Computed values

Pt4Pd [C2/m], Ni substituting for Pt (next to 2 Pd and 10 Pt), under +0.5% of biaxial strain in the (001) plane ({311} on the underlying cubic axes), 3.57% Ni / PBEsol / net spin moment of the cell: 2.506 μB / largest spin moment on one atom: 0.766 μB
HfTi2VO8 [P2/m], neutral O interstitial, 24-atom cell / WC / net spin moment of the cell: 2 μB / largest spin moment on one atom: 0.932 μB
AlGa₅As₆ [P3m1], neutral v_As (site 3 of 6), 48-atom host supercell / LDA (remark: doubtful) / net spin moment of the cell: 0.324 μB / largest spin moment on one atom: 0.032 μB
hexagonal rubidium antimonide [P6₃/mmc], Se_Sb, 1-in-6 replacement / PBEsol (remark: doubtful: the moment doesn't fit the electron count, so bands are partly filled on this k-mesh) / net spin moment of the cell: 0.636 μB / largest spin moment on one atom: 0.012 μB
LaCr2BO6 [R32], neutral La vacancy, 40-atom cell / PBE / net spin moment of the cell: 3.001 μB / largest spin moment on one atom: 2.808 μB
ordered Ga₀.₂Al₀.₈P [Cm], neutral v_P (site 2 of 5), 30-atom host supercell / PBE+D3(BJ) (remark: doubtful) / net spin moment of the cell: 0.467 μB / largest spin moment on one atom: 0.043 μB
ordered In₀.₂Ga₀.₄Al₀.₄As [Cm], neutral v_Ga (site 2 of 2), 30-atom host supercell / PBEsol+D3(BJ) (remark: doubtful: the moment doesn't fit the electron count, so bands are partly filled on this k-mesh) / net spin moment of the cell: 0.556 μB / largest spin moment on one atom: 0.106 μB
Ni₃Pt [Cmmm], Cu_Ni (next to 8 Ni and 4 Pt), 8.33% Cu doping / PBEsol (remark: doubtful) / net spin moment of the cell: 7.749 μB
Mg₂GeHfO₆ [R3], Ga_Hf, 1-in-4 replacement / r2SCAN / net spin moment of the cell: 1 μB / largest spin moment on one atom: 0.102 μB
wurtzite magnesium telluride [P6₃mc], In_Mg, 1-in-18 replacement / LDA (remark: doubtful) / net spin moment of the cell: 0.449 μB / largest spin moment on one atom: 0.069 μB
rock-salt SrS [Fm-3m], P substituting for S, 1 in 27 / PBEsol / net spin moment of the cell: 1 μB / largest spin moment on one atom: 0.489 μB
double perovskite barium magnesium rhenium oxide, neutral v_Ba, 30-atom host supercell / WC / net spin moment of the cell: 0.002 μB / largest spin moment on one atom: 0.001 μB
Si₄CGe₃ [Pm], neutral v_C (site 2 of 2), 32-atom host supercell / AM05 / net spin moment of the cell: 0.000 μB / largest spin moment on one atom: 0.000 μB
GaF3 [R-3c], neutral F interstitial, 32-atom cell / WC / net spin moment of the cell: 1 μB / largest spin moment on one atom: 0.667 μB
PdK₂C₂ [P-3m1], neutral Hᵢ, 30-atom host supercell / PBE / net spin moment of the cell: 1 μB / largest spin moment on one atom: 0.286 μB
ordered GaP₀.₂As₀.₈ [Cm], neutral v_As (site 1 of 4), 30-atom host supercell / PBEsol (remark: doubtful) / net spin moment of the cell: 0.500 μB / largest spin moment on one atom: 0.058 μB